Calculated properties

We ran MACE-MPA-0 (machine-learned potential) on tetragonal LiReSbBi (space group I4/mmm, #139) and found that its lowest zone-centre optic mode frequency (negative when imaginary) is -101.3 1/cm.